We ran rev-vdW-DF2 on the SiH2I2 adsorbate on the NiSi(111) slab with mixed Ni–Si termination and a pre-existing adlayer of 1.7 CH2CHCH2 units per nm² (periodic surface cell of 1.16 square nanometres) (remark: an adsorbed state may be short-lived; it may split as it lands) and found that its maximum I–Si bond distance in the adsorbate is 2.48 Å and its internal Si-H bond length of the adsorbate is 1.49 Å.